{"compound": "BaPr2NiO5", "space_group": "Immm", "system": "(011) surface, ending in half a plane of Ba over O, from the bulk band edges", "method": "HSE06", "remark": "4f levels left out", "VBM depth below vacuum [eV]": 3.67}
{"compound": "Ag2TeO3 (silver tellurite)", "space_group": "C2/m, No. 12", "method": "r2SCAN+rVV10", "nearest-neighbour Te–O distance [Å]": 1.87, "nearest-neighbour Ag–O distance [Å]": 2.33}
{"compound": "C19H13BrO3S", "space_group": "P-1, No. 2", "system": "missing bromine atom", "method": "r2SCAN+rVV10 with HSE06 band edges", "(0/-) defect level above the top of the valence band [eV]": 2.91, "(0/-) defect level below the bottom of the conduction band [eV]": 0.61}
{"compound": "Sr3Al2As4", "space_group": "C2/c, No. 15", "system": "arsenic-on-aluminum antisite defect", "method": "r2SCAN+rVV10 with HSE06 band edges", "luminescence band width at 300 K for capture of a hole by the defect with charge -1 [eV]": 0.39}
{"compound": "V2Fe3Ge2(01-15) slab", "space_group": "R3m, No. 160", "system": "outermost layer V, subsurface Fe and Ge, from the bulk band edges", "method": "r2SCAN", "VBM depth below vacuum [eV]": 4.40}
{"compound": "CuPdOSe", "space_group": "P4/nmm", "system": "(110) surface, ending in half a plane of Pd over CuOSe", "method": "r2SCAN", "outward relaxation of surface Pd atoms relative to the slab center [Å]": -0.83}
{"compound": "beta-Al2TiO5", "space_group": "Cmcm", "system": "interstitial H, in the growth that favours it most", "method": "r2SCAN with HSE06 band edges", "defect formation energy with EF halfway between the VBM and CBM [eV]": 0.35}
{"compound": "InAl3P4", "space_group": "P-43m, No. 215", "system": "native aluminum interstitial, in the growth regime where the defect forms most readily", "method": "r2SCAN with HSE06 band edges", "remark": "further charges may be stable", "formation energy at the VBM for charge state +3 [eV]": -0.32, "formation energy at the VBM for charge state +2 [eV]": 0.94, "formation energy at the VBM for charge state +1 [eV]": 2.75, "formation energy at the VBM for charge state 0 [eV]": 5.08}
{"compound": "Ba5Nb1.5Ta2.5O15", "space_group": "P-3m1, No. 164", "system": "disordered solid solution", "method": "HSE06", "computed energy gap including spin-orbit interaction [eV]": 4.24, "computed min. direct gap [eV]": 4.33, "computed bowing constant of the band gap [eV]": 0.55, "optical bowing coefficient including spin–orbit interaction [eV]": 0.37}
{"compound": "ScZr6In(101) slab", "space_group": "P4/mmm, No. 123", "system": "outermost layer a half layer of Zr, subsurface ScZr", "method": "r2SCAN", "work function φ [eV]": 3.25}
{"compound": "SnSO4 (stannous sulfate)", "space_group": "Pnma, No. 62", "method": "r2SCAN+rVV10", "area-normalized exfoliation energy [meV/Å^2]": 44.9, "per-atom exfoliation energy [meV atom⁻¹]": 142, "exfoliation energy without layer relaxation [meV/Å^2]": 59.3}
{"compound": "Y3ScO6", "space_group": "Ia-3", "system": "Mg on Sc's site", "method": "r2SCAN with HSE06 band edges", "(0/-) defect level above the top of the valence band [eV]": 1.01, "(0/-) defect level below the bottom of the conduction band [eV]": 4.35}
{"compound": "Zn2BeO3", "space_group": "Imm2, No. 44", "system": "substitutional nitrogen on the oxygen site, 4d position, fractional coordinates 0, 0.15, 0.21", "method": "r2SCAN with HSE06 band edges", "zero-phonon line energy E_ZPL for capture of a hole by the defect with charge -1 [eV]": 2.05, "lattice relaxation energy for hole capture by the -1 charge state [eV]": 0.65, "mean phonon energy of the q → q + 1 hole-capture transition with q = -1 [meV]": 69, "lower bound on the electron–phonon coupling strength (Huang–Rhys S) for hole capture at defect charge -1": 9.4, "classical barrier for nonradiative hole capture in charge state -1 [eV]": 0.76, "peak photon energy emitted if hole capture by the -1 charge state is radiative [eV]": 1.40}
{"compound": "Rb2NpI6", "space_group": "R-3, No. 148", "method": "r2SCAN+rVV10", "formation enthalpy [eV atom⁻¹]": -1.44}
{"compound": "BaAgSb", "space_group": "P63/mmc, No. 194", "system": "silver-on-barium antisite defect, in the growth regime where the defect forms most readily", "method": "r2SCAN+rVV10 with HSE06 band edges", "defect formation energy with EF halfway between the VBM and CBM [eV]": 0.84}
{"compound": "TiNbN2", "space_group": "P4/mmm, No. 123", "system": "dilute limit of Pd doping", "method": "r2SCAN", "remark": "it replaces Nb; with a chemical potential of -1.65 eV for the replaced atom", "solution energy E_sol (elemental solute reference) [eV]": 2.22}
{"compound": "rhombohedral LAO", "system": "interstitial gallium diffusion, singly positive", "method": "r2SCAN", "3D migration barrier [eV]": 0.85}
{"compound": "CsCl-type barium sulphide(110) slab", "system": "outermost layer BaS, subsurface BaS", "method": "r2SCAN+rVV10", "outward relaxation of surface S atoms relative to the slab center [Å]": -0.03, "outward relaxation of surface Ba atoms relative to the slab center [Å]": -0.07}
{"compound": "MnPt3O6", "space_group": "Cmmm, No. 65", "method": "r2SCAN", "formation energy relative to the convex hull [meV atom⁻¹]": 63, "crystal binding energy relative to isolated atoms [eV atom⁻¹]": 4.67, "crystallographic density Dx [g/cm^3]": 10.72, "SOC-corrected formation energy [eV atom⁻¹]": -0.953}
{"compound": "CaZn2Al2(001) slab", "space_group": "I4/mmm, No. 139", "system": "outermost layer a half layer of Ca, subsurface Zn", "method": "r2SCAN", "work function φ [eV]": 2.81}
{"compound": "Co5Al3", "space_group": "Cmmm", "system": "(110) surface, ending in half a plane of CoAl over CoAl and 2 Co", "method": "r2SCAN", "surface formation energy [J m-2]": 2.55}
{"compound": "4H-silicon carbide", "system": "substitutional boron on the carbon site neighboring substitutional beryllium on the silicon site", "method": "HSE06", "remark": "B_C–Be_Si(+2) can rearrange into a lower defect; B_C–Be_Si(+2) has rearranged away from the named sites; B_C–Be_Si can rearrange into a lower defect", "(2+/-) defect level above the top of the valence band [eV]": 0.61, "(2+/-) defect level below the bottom of the conduction band [eV]": 2.53}
{"compound": "Cu3VTeS3(0001) slab", "space_group": "R3m, No. 160", "system": "outermost layer V, subsurface Te, from the bulk band edges", "method": "r2SCAN", "VBM depth below vacuum [eV]": 4.26}
{"compound": "CuAu-ordered Ga2SbAs(112) slab", "space_group": "P-4m2, No. 115", "system": "outermost layer Ga2SbAs, subsurface Ga2SbAs", "method": "r2SCAN+rVV10", "surface formation energy [J m-2]": 0.71}